First-principles data

SiC3 (P-4m2); revPBE (remark: doubtful: the cell and its end members may not have kept one structure); ΔH_mix from the Fd-3m end members Si and C 401.1 meV atom⁻¹